Computed values

| Formula | Space group | Functional | Result |
|---|---|---|---|
| intermetallic AuPd2In | P3m1 | GGA-PBEsol | stiffness matrix element C13 129.0 GPa; stiffness matrix element C33 243.6 GPa; stiffness matrix element C44 42.37 GPa; Drude ħω_p (rms average over x, y and z) 5.482 eV; ħω_p,ab 5.563 eV; ωp ∥ c 5.316 eV |
| MgHgS2 (magnesium mercury sulfide) | P-4m2 | GGA-PBEsol | stiffness matrix element C13 51.66 GPa; stiffness matrix element C33 64.85 GPa; stiffness matrix element C44 24.03 GPa; polycrystalline Poisson's ratio ν (Hill average) 0.371; polycrystalline P-wave velocity 3.998 km s⁻¹; transverse elastic wave velocity in the polycrystal 1.809 km s⁻¹ |
| ZrTaN2 (zirconium tantalum nitride) | P-6m2 | GGA-PBEsol | stiffness matrix element C13 173.1 GPa; stiffness matrix element C33 590.2 GPa; stiffness matrix element C44 148.6 GPa; Drude ħω_p (rms average over x, y and z) 4.503 eV; ħω_p,ab 3.668 eV; ωp ∥ c 5.824 eV |
| ScAlN2 (scandium aluminum nitride) | P-4m2 | GGA-PBEsol | stiffness matrix element C13 143.7 GPa; stiffness matrix element C33 227.0 GPa; stiffness matrix element C44 70.94 GPa; polycrystalline Poisson's ratio ν (Hill average) 0.345; polycrystalline P-wave velocity 8.553 km s⁻¹; transverse elastic wave velocity in the polycrystal 4.163 km s⁻¹ |
| Al3As2Sb | I-4m2 | DFT-LDA | stiffness matrix element C13 51.90 GPa; stiffness matrix element C33 100.1 GPa; stiffness matrix element C44 46.83 GPa; polycrystalline Poisson's ratio ν (Hill average) 0.273; Vickers hardness (empirical model) 5.533 GPa; polycrystalline P-wave velocity 5.403 km s⁻¹ |
| ZrVC2 (zirconium vanadium carbide) | P4/mmm | GGA-PBEsol | stiffness matrix element C13 108.2 GPa; stiffness matrix element C33 577.0 GPa; stiffness matrix element C44 164.2 GPa; Drude ħω_p (rms average over x, y and z) 4.654 eV; ħω_p,ab 4.184 eV; ωp ∥ c 5.474 eV |
| NiAs-type AsCo | - | GGA-PBEsol | stiffness matrix element C13 123.0 GPa; stiffness matrix element C33 328.8 GPa; stiffness matrix element C44 113.5 GPa; polycrystalline Poisson's ratio ν (Hill average) 0.305; polycrystalline P-wave velocity 5.938 km s⁻¹; transverse elastic wave velocity in the polycrystal 3.145 km s⁻¹ |
| alpha-B2Mo | - | r²SCAN | stiffness matrix element C13 229.2 GPa; stiffness matrix element C33 407.2 GPa; stiffness matrix element C44 156.1 GPa; Drude ħω_p (rms average over x, y and z) 8.371 eV; ħω_p,ab 8.039 eV; ωp ∥ c 8.999 eV |